First-principles data

rev-vdW-DF2 run on elementary step CHC* → CH* + C* on C54-TiSi2(131) with Si/Ti termination (indexed with a < b < c) (remark: this method missed its lab check) finished: energy barrier for the surface reaction from the adsorbed initial state = 1.41 eV
r2SCAN+rVV10//rev-vdW-DF2 run on splitting of surface-bound CoCl2 into surface-bound CoCl and Cl on the Co/Si-terminated (100) face of CoSi already carrying 3.4 N(CH3)2 adsorbates per square nanometer, 1.17 nm² surface supercell (remark: the same calculation in rev-vdW-DF2 missed its lab check on clean surfaces' barriers; the energy of spin polarization is rev-vdW-DF2's; the slab's lower magnetic state isn't used) finished: energy barrier for the surface reaction from the adsorbed initial state = 0.59 eV, reverse barrier height, Eb,rev, from products at infinite separation on the surface = 1.16 eV, Ea,app (from the gas-phase reactant) = -2.32 eV, ΔEa,app (covered − clean), with gas-phase reference states = 0.36 eV
rev-vdW-DF2 run on reaction Cu(hfac)(cod)* → Cu(cyclo[CCH2CH2CHCHCH2CH2CH])(hfac)* + H* on Al-terminated θ-CuAl2(001) precovered with 3.8 C2H5 per nm², 1.83 nm² cell, cod: 1,5-cyclooctadiene, hfac: hexafluoroacetylacetonate (remark: this method missed its lab check on clean surfaces' barriers; the layer rearranges into a higher form than its reference, and a lower one may exist; an adsorbed state may be short-lived; it may split as it lands; the barrier may be too high, as the path starts above the reactants' lowest state; the surface itself rearranges) finished: energy barrier for the surface reaction from the adsorbed initial state = 1.32 eV
rev-vdW-DF2 run on SiH4(ads) → SiH3(ads) + H(ads) on Me-amd-precovered (2.5 nm⁻²) Rh(111), 1.57 nm² cell, Me-amd: N,N'-dimethylacetamidinate (remark: this method missed its lab check on clean surfaces' barriers; it may split as it lands; the path may rise further; only an estimate, as no saddle converged) finished: energy barrier for the surface reaction from the adsorbed initial state = 0.11 eV
r2SCAN+rVV10//rev-vdW-DF2 run on the reaction CHNH2* → CNH2* + H* on Pt(111) (remark: the same calculation in rev-vdW-DF2 missed its lab check) finished: energy barrier for the surface reaction from the adsorbed initial state = 0.77 eV
rev-vdW-DF2 run on reaction Sc(N(CH3)2)3* → Sc(N(CH3)2)2* + N(CH3)2* on Al/Sc-terminated Al3Sc(111) precovered with 15.3 Al per nm², 2.03 nm² surface supercell (remark: this method missed its lab check on clean surfaces' barriers; the surface itself rearranges; an adsorbed state may be short-lived; only an estimate, as no saddle converged) finished: energy barrier for the surface reaction from the adsorbed initial state = 1.01 eV
RPBE//rev-vdW-DF2 run on reaction Ni(dmap)2* → Ni(CH3N(CH3)CHCH(CH3)O)(dmap)* + H* on Ni/Si-terminated NiSi(111) precovered with 5.2 Cl per nm², 1.54 nm² cell, dmap: 1-dimethylamino-2-propoxide (remark: the layer rearranges into a higher form than its reference, and a lower one may exist; the search may have missed a lower arrangement of the layer; the reactant is unbound in this method, so this means little) finished: energy barrier for the surface reaction from the adsorbed initial state = 1.37 eV
rev-vdW-DF2 run on surface reaction CH2CC_ads → CH2_ads + C2_ads on Ni2Al3(10-11), Al termination (remark: this method missed its lab check) finished: energy barrier for the surface reaction from the adsorbed initial state = 1.26 eV
optB88-vdW//rev-vdW-DF2 run on elementary step CH2CHNH2* + * → CHCHNH2* + H* on NiAl(100) with Al termination (remark: the same calculation in rev-vdW-DF2 missed its lab check) finished: energy barrier for the surface reaction from the adsorbed initial state = 1.30 eV, Ea,app (from the gas-phase reactant) = -1.34 eV
RPBE//rev-vdW-DF2 run on Ir(CH2CHCH2)(CO)3* → Ir(CH2CHCH)(CO)3* + H* on Ir(111) precovered with 7.4 O/nm², 1.61 nm² surface supercell (remark: a ligand is bound by another atom than usual; an adsorbed state may be short-lived; the barrier may be far too high, as the path may not begin at the reactant's lowest pose) finished: energy barrier for the surface reaction from the adsorbed initial state = 1.58 eV
optB88-vdW//rev-vdW-DF2 run on elementary step CH3CH(CH3)NCHCHNC(CH3)CH3* + * → CH3CH(CH3)NCHCNC(CH3)CH3* + H* on Ni(111) (remark: the same calculation in rev-vdW-DF2 missed its lab check) finished: energy barrier for the surface reaction from the adsorbed initial state = 0.49 eV
RPBE//rev-vdW-DF2 run on surface dissociation step Hf(NH2)F3* + * → Hf(NH)F3* + H* on Hf/N-terminated HfN(100) (remark: the barrier may be too low, as DFT didn't follow the whole path) finished: energy barrier for the surface reaction from the adsorbed initial state = 0.80 eV
rev-vdW-DF2 run on elementary step SiHCH3* → SiCH3* + H* on the Si-terminated (210) surface of HfSi (cell with b < c < a) (remark: this method missed its lab check) finished: energy barrier for the surface reaction from the adsorbed initial state = 0.57 eV
optB88-vdW//rev-vdW-DF2 run on *SiH2N(C(CH3)(NCH3))(CH3) → *SiHN(C(CH3)(NCH3))(CH3) + *H on CoSi2(110) (Co/Si-term.) (remark: the same calculation in rev-vdW-DF2 missed its lab check) finished: energy barrier for the surface reaction from the adsorbed initial state = 0.18 eV
rev-vdW-DF2 run on reaction TiCp2* → Ti(cyclo[CCHCHCHCH])(Cp)* + H* on Si/Ti-terminated Ti5Si3(0001) (remark: this method missed its lab check; the program warned about an electronic state) finished: energy barrier for the surface reaction from the adsorbed initial state = 0.76 eV
optB88-vdW//rev-vdW-DF2 run on dissociation of adsorbed N2H4 into 2 adsorbed NH2 on Ru(10-15) at an O precoverage of 8.9 nm⁻², 1.35 nm² surface supercell (remark: the same calculation in rev-vdW-DF2 missed its lab check on clean surfaces' barriers; the layer rearranges into a higher form than its reference, and a lower one may exist; the search may have missed a lower arrangement of the layer) finished: energy barrier for the surface reaction from the adsorbed initial state = 0.83 eV, reverse barrier height, Eb,rev, from products at infinite separation on the surface = 2.25 eV, ΔEa,app (covered − clean), with gas-phase reference states = 0.34 eV
r2SCAN+rVV10//rev-vdW-DF2 run on dissociation of adsorbed Ta(N(CH3)2)4(NH2) into adsorbed Ta(N(CH3)2)3(NH2) and adsorbed N(CH3)2 on N-terminated ε-TaN(10-11) (remark: the same calculation in rev-vdW-DF2 missed its lab check) finished: energy barrier for the surface reaction from the adsorbed initial state = 0.61 eV
optB88-vdW//rev-vdW-DF2 run on the reaction Rh(CH2CHCH2)(CO)2* → Rh(CH2CHCH2)(CO)* + CO* on Si-terminated MnP-type RhSi(011) (axes b < a < c) precovered with 3.8 N(CH3)2 per nm², 1.58 nm² cell (remark: the same calculation in rev-vdW-DF2 missed its lab check on clean surfaces' barriers) finished: energy barrier for the surface reaction from the adsorbed initial state = 0.81 eV, Ea,app (from the gas-phase reactant) = -1.33 eV
optB88-vdW//rev-vdW-DF2 run on CH3CH(CH3)OH* → CH3CH(CH3)O* + H* on Mo(110) precovered with 5.3 Br/nm², 1.12 nm² surface supercell (remark: the same calculation in rev-vdW-DF2 missed its lab check on clean surfaces' barriers; the layer rearranges into a higher form than its reference, and a lower one may exist) finished: energy barrier for the surface reaction from the adsorbed initial state = 0.52 eV
optB88-vdW//rev-vdW-DF2 run on reaction SiHCl3* → SiHCl2* + Cl* on Si-terminated IrSi(011) (axes b < a < c) precovered with 3.8 PF3 per nm², 1.57 nm² surface supercell (remark: the same calculation in rev-vdW-DF2 missed its lab check on clean surfaces' barriers; a lower path, on which other bonds change too, may exist) finished: energy barrier for the surface reaction from the adsorbed initial state = 1.28 eV, Ea,app (from the gas-phase reactant) = 0.78 eV
r2SCAN+rVV10//rev-vdW-DF2 run on SiH2Cl2* → SiHCl2* + H* on the Ni-terminated (100) surface of δ-Ni2Si (b < a < c setting) with 2.9 CH2CHCH2/nm² preadsorbed, 1.05 nm² surface supercell (remark: the same calculation in rev-vdW-DF2 missed its lab check on clean surfaces' barriers; the layer rearranges into a higher form than its reference, and a lower one may exist) finished: energy barrier for the surface reaction from the adsorbed initial state = 0.05 eV, reverse barrier height, Eb,rev, from products at infinite separation on the surface = 0.04 eV, Ea,app (from the gas-phase reactant) = -1.51 eV, ΔEa,app (covered − clean), with gas-phase reference states = 0.57 eV
r2SCAN+rVV10//rev-vdW-DF2 run on surface reaction CHNH_ads → CNH_ads + H_ads on RuAl(110), Al/Ru termination (remark: the same calculation in rev-vdW-DF2 missed its lab check; the slab's lower magnetic state isn't used) finished: energy barrier for the surface reaction from the adsorbed initial state = 0.76 eV
rev-vdW-DF2 run on transfer of one hydrogen atom from adsorbed Mo(NH2)(PF3)4 to the Mo/N-terminated β-Mo2N(001) surface to leave adsorbed Mo(NH)(PF3)4 (remark: this method missed its lab check) finished: energy barrier for the surface reaction from the adsorbed initial state = 1.13 eV
rev-vdW-DF2 run on surface reaction SiH3Cl_ad → SiH3_ad + Cl_ad on Si-terminated Mo3Si(110) in the presence of 5.9 coadsorbed I per nm², 1.35 nm² surface supercell (remark: this method missed its lab check on clean surfaces' barriers) finished: energy barrier for the surface reaction from the adsorbed initial state = 1.30 eV, Ea,app (from the gas-phase reactant) = 1.08 eV